{"formula": "B₂BaO₇Sb₂", "sg": "R32, no. 155", "case": "Sb on the Ba site", "xc": "r2SCAN with HSE06 band edges", "remark": "further charges may be stable", "unpaired electrons (charge +1)": 0.00, "unpaired electrons (charge 0)": 1}
{"formula": "bixbyite In2O3", "sg": "Ia-3", "case": "Al on In's site next to Zn on In's site", "xc": "r2SCAN meta-GGA", "remark": "the host may rearrange around Al_In–Zn_In(+1)", "transition level above valence band (+1/0) [eV]": 0.14}
{"formula": "HfO2", "sg": "Pca21", "case": "La on Hf's site next to Ta on Hf's site", "xc": "PBE0", "binding energy (positive if they attract) (La_Hf(0) + Ta_Hf(+1) → La_Hf–Ta_Hf(+1)) [eV]": 0.16, "binding energy (positive if they attract) (La_Hf(-1) + Ta_Hf(+1) → La_Hf–Ta_Hf(0)) [eV]": 0.32, "binding energy (positive if they attract) (La_Hf(-1) + Ta_Hf(0) → La_Hf–Ta_Hf(-1)) [eV]": 0.18, "binding energy (positive if they attract) (La_Hf(-1) + Ta_Hf(-2) → La_Hf–Ta_Hf(-3)) [eV]": 0.23}
{"formula": "low-temperature 4H-strontium manganite", "xc": "r2SCAN+U", "formation energy [eV per atom]": -2.55}